Calculated properties

formula, symmetry, case, lab value, functional, result
BaO2, Pa-3, -, "BaO2 (tetragonal, I4/mmm): density 5.43 g/cm³", r2SCAN, density 4.925 g/cc; average nearest-neighbor distance 1.899 Å; lattice constant a 6.112 Å; average distance from the Ba site to its 6 nearest neighbors 2.693 Å
NiPd2Pt3Sb6, R-3, -, -, r2SCAN, density 10.86 g/cc; average nearest-neighbor distance 2.712 Å; lattice constant a 7.138 Å; unit-cell parameter c 16.50 Å; average distance between Ni and its 8 nearest neighbours 2.707 Å; average distance between Pd and its 8 nearest neighbours 2.765 Å
K2RbS4W, I-42m, -, -, r2SCAN, density 3.326 g/cc; average nearest-neighbor distance 2.595 Å; lattice constant a 7.710 Å; unit-cell parameter c 7.992 Å; average distance between K and its 4 nearest neighbours 3.141 Å; average distance between Rb and its 4 nearest neighbours 3.277 Å
Al2SbAs, P-4m2, 1 + 1 superlattice, -, r2SCAN, density 3.995 g/cc; average nearest-neighbor distance 2.536 Å; lattice constant a 4.191 Å; unit-cell parameter c 5.933 Å; average distance between As and its 4 nearest neighbours 2.504 Å; average distance between Sb and its 4 nearest neighbours 2.634 Å